Computed values

binary-encounter-Bethe (BEB) theory on G0W0 levels//ωB97X-D3(BJ) predicts that gaseous PEt (name: ethylphosphorus) (remark: not checked against measurements) has an E(σ_max) for electron-impact ionization of 64 eV.
HSE06 on r2SCAN+rVV10 geometries predicts that lithium-doped HfO2 in the polar Pca2_1 phase, Li on 6.25% of cation sites with compensating V_O on 4.69% of O sites (relaxed lattice parameters and positions (zero stress), one Hf30Li2O61 SQS, no configurational averaging) (remark: not checked against measurements) has a calculated bandgap energy (counting any defect levels) of 5.67 eV.
ωB97X-D3(BJ) predicts that the transition state of the gas-phase ligand exchange Ni(CH2CHCH2)Cp + SiF4 → NiCpF + SiF3CH2CHCH2 (singlet path, step 1 of 2) (remark: spin-contaminated) has an absolute value of the imaginary frequency of 141 1/cm, a Ni–Si bond length (additional bond between the reactants) of 2.70 Å, a Mayer bond order for the additional inter-reactant Ni-Si bond of 0.16, a q_Hirshfeld (first reactant fragment) of 0.42 e and a magnitude of the net spin population on the first reactant's atoms of 0.01.
PBEsol ΔSCF on r2SCAN+rVV10 geometries gives an F atom (in C4F5; bonded to C; F-C 1.30 Å; one of 2 alike) of reacted hexafluorobutadiene (split into C4F5 (on Hf and O) and F (on Hf)) on bare monoclinic HfO2(-111) (coverage 0.76 per nm²) (remark: not checked against measurements; other products may be lower) a ΔBE F 1s vs. gaseous C4F6 reference (F bonded to C, r(F–C) 1.31 Å) of -1.12 eV.
rev-vdW-DF2//r2SCAN+rVV10 gives the ligand transfer F* + In(CH3)3 → CH3* + InF(CH3)2, which hands CH3 to a top Zr atom (originally bonded to 6 F) on β-ZrF4(-111) surface (1.80 nm² surface cell) (remark: r2SCAN+rVV10 missed its lab check on barriers; a higher saddle may lie on the way; a ligand has nearly transferred in the adsorbed state; a lower path may exist; the barrier may be largely the molecule's release from another site; the saddle may be that of another motion) a ΔE‡ relative to the adsorbed state of 0.53 eV.
r2SCAN on r2SCAN+rVV10 geometries predicts that a Ta atom (bonded to 5 F, and to O of the surface) of intact adsorbed TaF5 on Si(100)-(2×1), with one OH and one H on each dimer, and every OH on the same side of the row (coverage 0.85 per nm²) (remark: the surface is metastable, as it has a lower form) has an atoms-in-molecules (AIM) charge on Ta in the ground state of 3.14 e.
r2SCAN (VASP) predicts that Ca solute atom at an Au lattice site, coherent TB on (111), in gold (Fm-3m, no. 225) (remark: not checked against measurements) has a segregation energy at the site closest to the fault plane (negative = bound) of -0.022 eV and a minimum segregation energy among sites near the fault, negative if attractive of -0.024 eV.
hybrid DFT (HSE06) predicts that Li on Ga's site next to Mg on Ga's site in wurtzite GaN (P63mc) (charge -1, spin 1, about Cs symmetry, nucleus: Ga with 4 N at 1.90 to 1.96 Å, 3.93 Å from the atom with the most spin, mean of 2 alike) has a ⁶⁹Ga quadrupole coupling constant of 19.1 MHz, an EFG asymmetry parameter η of 0.63, a Voronoi spin population of the atom of -0.006 electrons, a spin-up minus spin-down s occupation in the atom's PAW sphere of -0.005 electrons, a p contribution to the site's PAW-sphere spin magnetisation of -0.011 electrons and an integrated d spin density inside the atomic PAW sphere of 0.009 electrons.
DFT (PBEsol) predicts that the band of the Si-O stretch of OH bonded to Si (mixed with the motion of the slab's own bonds; the higher in wavenumber of 2 such; one mode per cell) at the reacting site before the step O-HfCl3* + H2O2 → O-HfCl2(OOH)* + HCl (earlier: HfCl4 binds at O-H and loses Cl as HCl) on (101)-oriented alpha-cristobalite SiO2 with 4.9 Q3 Si-OH surface sites per nm² (cell area 1.6 nm²) (remark: such values missed their lab check in r2SCAN+rVV10) has a vibrational frequency in the harmonic approximation of 975 1/cm.
r2SCAN-D4//ωB97X-D3(BJ) predicts that the gas-phase ligand exchange Cu(iPr-amd) + SiCl4 → CuCl + SiCl3N(C(CH3)(NCH(CH3)2))(CH(CH3)2) (iPr-amd: N,N'-diisopropylacetamidinate) (remark: not checked against measurements) has an enthalpy of the singlet transition state relative to the separated reactants at 298 K of -10.8 kJ mol⁻¹.
DFT (r2SCAN) predicts that a Ga atom (bonded to 4 O; 3.42 Å from the defect) at an O vacancy holding two H (charge 0; as two H on metals; the missing O was bonded to 1 In, 1 Ga and 1 Zn; nearest metals Ga at 1.8 Å, Zn at 1.9 Å, In at 2.2 Å, Ga at 3.2 Å and Ga at 3.5 Å) in amorphous In-Ga-Zn oxide (In:Ga:Zn = 3:2:1) (remark: such values missed their lab check; a learned potential made the glass) has a NQCC C_Q for Ga-71 of 19.5 MHz and an EFG asymmetry parameter η of 0.17.
optB88-vdW//rev-vdW-DF2 gives the reaction Hf(CH3O)(MeCp)(CH3)* → Hf(CH3O)(MeCp)* + CH3* on Si-terminated HfSi(210) (axes b < c < a) (remark: this method puts whole depositions too far uphill) a reaction energy for separately adsorbed reactants and products of 0.64 eV.
DFT (r2SCAN) predicts that a Zn atom (neighbours O at 1.89, 1.97, 1.98 and 2.00 Å; nearest metal Zn at 2.66 Å) in amorphous indium gallium zinc oxide with an atomic ratio of In:Ga:Zn = 1:2:1 (defect-free, melt-quenched sample 7) (remark: not checked against measurements; a learned potential made the glass) has an initial-state Zn 1s core-level binding energy shift relative to the Zn average in the defect-free film of 0.21 eV.
r2SCAN ΔSCF on r2SCAN+rVV10 geometries gives a C atom (bonded to N and 3 C; one of 2 alike) of intact adsorbed SiH2(NHtBu)2 on bare monoclinic ZrO2(-111) (coverage 0.75 per nm²) (remark: not checked against measurements) a core-level C 1s binding-energy shift (relative to C bonded to N and 3 C in gaseous SiH2(NHtBu)2) of -0.38 eV, an initial-state part of the C 1s shift (relative to C bonded to N and 3 C in gaseous SiH2(NHtBu)2) of 0.70 eV and a final-state (screening) part of the C 1s shift (relative to C bonded to N and 3 C in gaseous SiH2(NHtBu)2) of -1.08 eV.
RPBE//r2SCAN+rVV10 gives the reaction O-H* + SnMe(NMe2)3 → O-SnMe(NMe2)2* + HNMe2 (first ligand exchange) on hydroxylated rutile SnO2 (110) surface with terminal and bridging OH densities of 4.7 and 4.7 nm⁻² respectively (1.29 nm² surface cell) (remark: not checked against measurements; sensitive to the slab's thickness) an adsorption energy of the reactant before it reacts (negative values mean binding) of 0.32 eV, a reaction energy after desorption of the gaseous product, relative to the separated reactants of -0.27 eV, a best-site reaction energy including product desorption, from separated reactants to separated products (best of the sites found) of 0.03 eV, a reaction energy ΔE, separated reactants → adsorbed products (before desorption) of 0.00 eV and a product desorption energy of -0.27 eV.
r2SCAN+rVV10 predicts that a single Sn adatom on monolayer MoTe2 (remark: this method missed its lab check on barriers; a lower route may have been missed; functionals disagree on its spin) has a lowest hopping diffusion barrier of 0.141 eV.
LAK on r2SCAN geometries predicts that an In atom (bonded to 6 O; 2.33 Å from the defect) at an O vacancy (charge +2; the missing O was bonded to 4 In; nearest metals In at 2.2 Å, In at 2.3 Å, In at 2.4 Å, In at 2.8 Å and Zn at 3.2 Å) in amorphous In-Zn oxide (In:Zn = 1:1) (remark: such values missed their lab check, which had only other elements; a learned potential made the glass) has a ¹¹⁵In NMR quadrupolar coupling parameter C_Q of -210 MHz.
hybrid DFT (HSE06) predicts that H_i at the SiO2/Al0.25Ga0.75N interface for both polarities of Al0.25Ga0.75N (1.5 Å into amorphous SiO2 from interface 1 (metal-polar Al0.25Ga0.75N(0001)/SiO2), bonded to 1 O at charge +1 and to 1 Ga at charge -1) (remark: one site in one model; a metastable level; the H stays a proton, with its electrons on the stack's own atoms; this method missed its lab check) has a (0/-1) charge transition level above the VBM of amorphous SiO2 of 2.66 eV and an E_C − E_t (0/-1, a-SiO2) of 4.81 eV.
r2SCAN+rVV10 + harmonic transition-state theory on rescaled rev-vdW-DF2 geometries and vibrations gives outward diffusion of N at the Mo/Si-terminated tetragonal MoSi2(110) surface (the most weakly bound atom of an adsorbed layer of 5.6 N atoms/nm² (3 per cell), with the others left on the surface, from its most stable site 2.15 to 4.3 Å deep to that up to 2.15 Å deep) (remark: not checked against measurements) a base-10 logarithm of the rate constant in s⁻¹ at 200 °C of 7.3, a base-10 logarithm of the rate constant in s⁻¹ at 300 °C of 8.3 and a base-10 logarithm of the rate constant in s⁻¹ at 400 °C of 9.1.
hybrid DFT (HSE06) predicts that O interstitial defect in a low-density amorphous InGaZnO4 network (5.53 g cm⁻³) (site mean, E_F set to the CBM, μ = ½E(O2)) (remark: a learned potential made the glass; not checked against measurements, and a related check on crystals missed) has a formation energy in charge state -2 of -1.39 eV.
harmonic transition-state theory on r2SCAN+rVV10//rev-vdW-DF2 predicts that the reaction TiF4* + Al* → TiF3* + AlF* on Al-terminated γ-TiAl(110) precovered with 17.5 Al per nm² (surface cell area 1.37 nm²) (remark: the same calculation in rev-vdW-DF2 missed its lab check on clean surfaces' barriers; the barrier may be too low, as DFT didn't follow the whole path; the slab's lower magnetic state isn't used; may be too fast, as any rise to the separated fragments isn't counted) has a log10 of the forward rate constant in s⁻¹ at 200 °C, per site at unit coverages of 3.0, a log10 of the forward rate constant in s⁻¹ at 300 °C, per site at unit coverages of 4.9 and a log10 of the forward rate constant in s⁻¹ at 400 °C, per site at unit coverages of 6.2.
rev-vdW-DF2//r2SCAN+rVV10 gives the reaction H2(g) + Cl* → H* + HCl(g) (exchange with a surface group; the molecule's H atom bonds to the surface group's Cl atom, and the rest of the molecule stays on the surface) at a surface In atom on otherwise clean InN(10-10) surface (neighbouring N capped by H, 1.61 nm² simulation cell) (remark: not checked against measurements) an adsorption energy of the reactant before it reacts (negative values mean binding) of -0.11 eV, a reaction energy after desorption of the gaseous product, relative to the separated reactants of 1.20 eV, a reaction energy ΔE, separated reactants → adsorbed products (before desorption) of 0.95 eV and a product desorption energy of 0.25 eV.
binary-encounter-Bethe (BEB) theory on G0W0 levels//ωB97X-D3(BJ) predicts that gaseous WI5 (name: tungsten pentaiodide) (remark: not checked against measurements) has an ionization rate constant K_iz for Maxwellian electrons at T_e = 2 eV of 2.5e-15 m³/s, an ionization rate constant K_iz for Maxwellian electrons at T_e = 3 eV of 1.6e-14 m³/s, an ionization rate constant K_iz for Maxwellian electrons at T_e = 5 eV of 8.2e-14 m³/s and an ionization rate constant K_iz for Maxwellian electrons at T_e = 10 eV of 3.3e-13 m³/s.
r2SCAN+rVV10 gives a shorted metal-ferroelectric-metal structure of Pca2_1 Hf0.5Zr0.5O2(001) with Ti-terminated TiN(111) as top and bottom electrodes (8 cation planes thick, ordered alloy, rock-salt TiN strained to fit the film, abrupt single-domain model, polarization counted from cubic fluorite, polarized from bottom to top, with one added H atom between cation planes 1 and 2 from the bottom, one per 79 Å², neutral cell, planes counted from the interface that the polarization points away from) (remark: not checked against measurements; the defect may be spread over several sites; the film became distorted at an interface) a mean cation Bader charge q_Bader in cation plane 7 of 2.54 e and a mean cation Bader charge q_Bader in cation plane 8 of 1.96 e.
HSE06-D3(BJ)//r2SCAN+rVV10 gives the etch step (*N)2(*NH)SiH + HF(g) + H2O(g) → (*N)(*NH)SiHF + *NH + H2O(g) (HF breaking the Si-N back bond (to *N), with H2O as the proton's relay) on β-Si3N4(0001) with 6.0 × 10¹⁴ Si-H and 6.0 × 10¹⁴ NH cm⁻² (1.50 nm² surface cell) (remark: not checked against measurements; a better way to the gas may need less) a desorption energy of the gas-phase product of 0.28 eV.
DFT-LDA gives polar orthorhombic (Pca21) Hf0.25Zr0.75O2 with Mg on 3.12% of the cation sites and compensating vacancies on 1.56% of the O sites (stress-free, one quasi-random Zr24Hf7MgO63 cell) a mean static dielectric constant at fixed strain of 23.8, a static dielectric tensor component ε_11 at fixed strain, with 1 along the long axis a of 20.5, an ε_22^S (static) of 25.4 and a static dielectric constant along the polar c axis at fixed strain of 25.5.
HSE06 (partly with r2SCAN force constants) + T-matrix and Boltzmann transport gives a Sr dopant on a Ga site in monoclinic gallium oxide (octahedrally coordinated Ga site, q = -1, defect density 1e20 cm⁻³, without phonon-carrier scattering) (remark: the same calculation in r2SCAN missed its lab check on dopants that give free carriers; the defect's scattering is probably a little low) a mean phonon-defect scattering rate at 1.5 THz (force-constant perturbation only) of 3.8 ns⁻¹, a mean phonon-defect scattering rate at 2 THz (force-constant perturbation only) of 31 ns⁻¹, a mean phonon-defect scattering rate at 3 THz (force-constant perturbation only) of 70 ns⁻¹, a mean phonon-defect scattering rate at 4 THz (force-constant perturbation only) of 92 ns⁻¹ and a mean phonon-defect scattering rate at 6 THz (force-constant perturbation only) of 70 ns⁻¹.
DFT (r2SCAN) gives ZnTe (F-43m) at a substitutional N doping level of 5.6×10²⁰ cm⁻³ (Te-site dopant fraction x = 3.12%) (periodic impurity array (q = 0), undoped r2SCAN+rVV10 latt. params., w/o SOC) (remark: the same calculation in HSE06 missed its lab check) a calculated shift in bandgap energy from the undoped to the doped crystal (host-like band edges) of -0.448 eV.
rev-vdW-DF2 gives the formation of Ni(PF3)3* and PF3* from Ni(PF3)4* on the Al/Ni-terminated (110) facet of NiAl already carrying 21.9 Ni adatoms per nm² (surface cell area 1.64 nm²) (remark: this method missed its lab check on clean surfaces' barriers; the program warned about an electronic state; only an estimate, as no saddle converged; further bonds break past the saddle) an E_TS − E_IS, with the adsorbed reactant as initial state of 0.36 eV, an energy of the activated complex relative to the reactant in the gas phase of -0.16 eV and a TS energy shift, covered minus clean surface, gas-referenced of -1.00 eV.
HSE06 on r2SCAN geometries gives a Ga atom (bonded to 4 O; 3.33 Å from the defect) at an O vacancy holding one H (charge +1; as H on metal; the missing O was bonded to 2 Ga and 1 Zn; nearest metals Zn at 1.9 Å, Ga at 2.0 Å, Ga at 3.1 Å, Zn at 3.3 Å and Zn at 3.5 Å) in amorphous gallium-zinc oxide (1:1 Ga:Zn) (remark: such values missed their lab check; a learned potential made the glass) a NQCC C_Q for Ga-71 of -20.9 MHz.
optB86b-vdW on r2SCAN geometries predicts that Sn diffusing interstitially in titanium disilicide (Cmcm, no. 63) (a < c < b) (remark: not checked against measurements) has a diffusion barrier along [001] of 2.14 eV, an in-plane migration barrier, (010) plane of 2.19 eV, an activation energy for migration in three dimensions of 3.06 eV and a dissolution energy of Sn at the rate-limiting saddle point (reference: bulk tin) of 7.90 eV.
HISS predicts that a near-interface Ga dangling bond backed by three As, HfO2 on GaAs(110) (1.0 Å into the GaAs from interface 1, the upper (110) face of GaAs against HfO2, total charge +1, reaction: Ga-H + H on an anion → bare Ga + H2) (remark: one path at one site in one model; the reactants have a lower arrangement; not checked against measurements) has a barrier for the forward reaction of 0.65 eV and a reaction energy of 0.23 eV.